* AgTeO (P1), -3% biaxial strain in the (001) plane, other dimensions held: r2SCAN-L calculated energy gap 1.0 eV
* PdPtF6 (R-3): PBEsol+SOC calculated energy gap 0.0 eV
* AuZn₅ (P6̄2m, no. 189), 7.5 GPa: r²SCAN calculated energy gap 0.0 eV
* BaGa₂SiN₄ (I4̄2m, no. 121): M05-2X calculated energy gap 4.5 eV
* Sr₃AsBi (Pmmn, no. 59): HSE calculated energy gap 1.1 eV
* Mg₃HgS₂Se₂ (R3m, no. 160): WC calculated energy gap 1.1 eV
* Ga2PbBr6 (R3), -4.5% biaxial strain in the (0001) plane: r2SCANh calculated energy gap 3.7 eV
* Ca₂Y₂AgAuTe₆ (Amm2, no. 38): DFT-LDA calculated energy gap 0.6 eV